DFT results

The (Sn_Hf–V_O) defect complex in baddeleyite-type HfO₂ (charge +1, spin 1/2, on the O site with 3 Hf at a mean 2.08 Å, about C1 symmetry, nucleus: O with 3 Hf at 2.14 to 2.21 Å and 1 Sn at 2.18 Å, 2.18 Å from the atom with the most spin) was studied in HSE06 (remark: this charge is never the stable one), where its principal ¹⁷O hyperfine value (smallest in size) equals -53.5 MHz, its principal ¹⁷O hyperfine value (middle in size) equals -53.7 MHz, its principal ¹⁷O hyperfine value (largest in size) equals -94.9 MHz and its core-polarization part of the isotropic ¹⁷O hyperfine coupling equals 10.8 MHz. Interstitial Cu in α-quartz SiO2 in P3221 (charge +2, spin 1/2, about C1 symmetry, nucleus: O with 2 Si at 1.63 to 1.66 Å, 2.44 Å from the atom with the most spin) was studied in HSE06, where its principal ¹⁷O hyperfine value (smallest in size) equals -6.49 MHz, its principal ¹⁷O hyperfine value (middle in size) equals -6.58 MHz, its principal ¹⁷O hyperfine value (largest in size) equals -14.3 MHz and its core-polarization part of the isotropic ¹⁷O hyperfine coupling equals 1.57 MHz. Within HSE06, the (N_O–V_Al) defect complex in sapphire (Al₂O₃) (charge -1, spin 1/2, about C1 symmetry, nucleus: O with 4 Al at 1.84 to 1.94 Å, 2.42 Å from the atom with the most spin) is found to have a principal ¹⁷O hyperfine value (smallest in size) of -6.61 MHz, a principal ¹⁷O hyperfine value (middle in size) of -6.80 MHz, a principal ¹⁷O hyperfine value (largest in size) of -21.0 MHz and a core-polarization part of the isotropic ¹⁷O hyperfine coupling of 3.33 MHz.